Simulation summary

| Formula | Case | Functional | Remark | E<sub>a</sub>,des of the gaseous product at 250 °C (Arrhenius) [eV] | log10(ν<sub>des</sub> / s⁻¹) of the gaseous product at 250 °C | log10 k<sub>des</sub> (k<sub>des</sub> in s⁻¹) for the gaseous product at 250 °C |
|---|---|---|---|---|---|---|
| bare amorphous HfO2 | reaction Ru(tmm)(CO)3 → Ru(tmm)(CO)2* + CO (Ru(tmm)(CO)3 = tricarbonyl(trimethylenemethane)ruthenium), 1.19 nm² cell, gas at 10 Pa | transition-state theory on r2SCAN+rVV10 | one patch of a glass that a learned potential made | 0.26 | 15.0 | 12.5 |